Calculated properties

We ran r²SCAN on La2Cu3Ag in Fmmm and found that its position of the reflectivity dip is 500 nm and its R at the reflectance dip is 42 %.
We ran r²SCAN on Hf3Sn in I4/mmm and found that its position of the reflectivity dip is 550 nm and its R at the reflectance dip is 47 %.
We ran r²SCAN on Sc3CoGa3Si2 in P-62m and found that its position of the reflectivity dip is 540 nm and its R at the reflectance dip is 48 %.
We ran r²SCAN on KNa6Au4 in P-6m2 and found that its position of the reflectivity dip is 600 nm and its R at the reflectance dip is 30 %.
We ran r2SCAN+rVV10 on Ca2Sc2Bi2P in I4/mmm and found that its position of the reflectivity dip is 400 nm and its R at the reflectance dip is 41 %.
We ran r²SCAN on Zr3Rh2Zn in P4/mmm and found that its position of the reflectivity dip is 400 nm and its R at the reflectance dip is 36 %.
When Ba3ScTe5 in P63/mcm is calculated with r2SCAN+rVV10, the position of the reflectivity dip is 660 nm and the R at the reflectance dip is 23 %.
When Ca3Mg3InGa2 in P-62m is calculated with r²SCAN, the position of the reflectivity dip is 540 nm and the R at the reflectance dip is 59 %.
When Sc5AgGa2 in I4/mcm is calculated with r²SCAN, the position of the reflectivity dip is 430 nm and the R at the reflectance dip is 35 %.
When Y3Zn3Al8 in Immm is calculated with r²SCAN, the position of the reflectivity dip is 670 nm and the R at the reflectance dip is 60 %.
When NaDyPd6O8 in Pm-3 is calculated with r²SCAN, the position of the reflectivity dip is 500 nm and the R at the reflectance dip is 30 %.
We ran r²SCAN on SrCa2Ga6 in P6/mmm and found that its position of the reflectivity dip is 470 nm and its R at the reflectance dip is 31 %.
We ran r2SCAN+rVV10 on Th4GeTe4 in C2/m and found that its position of the reflectivity dip is 700 nm and its R at the reflectance dip is 19 %.
When YIn3Te4 in R-3m is calculated with r2SCAN+rVV10, the position of the reflectivity dip is 720 nm and the R at the reflectance dip is 35 %.
We ran r²SCAN on Zr3Tc in Immm and found that its position of the reflectivity dip is 580 nm and its R at the reflectance dip is 53 %.
When Mg3Cu4 in I4/mmm is calculated with r²SCAN, the position of the reflectivity dip is 660 nm and the R at the reflectance dip is 65 %.
We ran r²SCAN on MgRhPtGa in F-43m and found that its position of the reflectivity dip is 440 nm and its R at the reflectance dip is 37 %.
When cubic perovskite BaNbO3 is calculated with r²SCAN, the position of the reflectivity dip is 530 nm and the R at the reflectance dip is 0.0 %.
When TiCrRuGa in F-43m is calculated with r²SCAN, the position of the reflectivity dip is 530 nm and the R at the reflectance dip is 48 %.
When Y3RhPt2In2Sn in Amm2 is calculated with r²SCAN, the position of the reflectivity dip is 740 nm and the R at the reflectance dip is 42 %.
When ScMg5Ga6 in Immm is calculated with r²SCAN, the position of the reflectivity dip is 410 nm and the R at the reflectance dip is 65 %.
When HfTiSbP in P63mc is calculated with r²SCAN, the position of the reflectivity dip is 490 nm and the R at the reflectance dip is 43 %.
When La2Ir4SnSi3 in P-4m2 is calculated with r²SCAN, the position of the reflectivity dip is 420 nm and the R at the reflectance dip is 39 %.
When Zr3Rh2PdZn3 in P-62m is calculated with r²SCAN, the position of the reflectivity dip is 610 nm and the R at the reflectance dip is 52 %.
We ran r²SCAN on LaMg4Ag2 in P42/mnm and found that its position of the reflectivity dip is 740 nm and its R at the reflectance dip is 68 %.
When Sc6RuPd5 in Cmmm is calculated with r²SCAN, the position of the reflectivity dip is 400 nm and the R at the reflectance dip is 29 %.
We ran r²SCAN on Y3AgAl3Ge2 in P-62m and found that its position of the reflectivity dip is 510 nm and its R at the reflectance dip is 50 %.
When Ca3Zn2Al9 in Immm is calculated with r²SCAN, the position of the reflectivity dip is 720 nm and the R at the reflectance dip is 59 %.
We ran r²SCAN on Heusler Pd2ZrAl and found that its position of the reflectivity dip is 400 nm and its R at the reflectance dip is 33 %.
We ran r²SCAN on La2PdPt3Zn4 in P-4m2 and found that its position of the reflectivity dip is 400 nm and its R at the reflectance dip is 44 %.
We ran r²SCAN on MgMnCu4In2 in P4/mmm and found that its position of the reflectivity dip is 460 nm and its R at the reflectance dip is 54 %.
We ran r²SCAN on Pd3PtAl4 in R3 and found that its position of the reflectivity dip is 510 nm and its R at the reflectance dip is 39 %.